monoclinic Ga2O3, C_O center, O site surrounded by 3 Ga atoms averaging 1.91 Å away, m_tot(q = +3) = 1 μB, m_tot(q = +2) = 0 μB, q = +3 not in its ground-state configuration by DD-r²SCAN (remark: it has rearranged away from the named sites; one charge is never the lowest (negative U); the host also self-traps holes; such values missed their lab check) → emission FWHM at 0 K for hole capture in charge state +2 0.56 eV
zinc-blende GaAs [F-43m], Ru_Ga center, μ_tot(q = 0) = 1 μB, μ_tot(q = -1) = 2 μB by HISS (remark: the spin is unsure; such values missed their lab check) → emission bandwidth at 0 K for electron capture by a center of charge 0 0.13 eV, emission FWHM at 0 K for hole capture in charge state -1 0.13 eV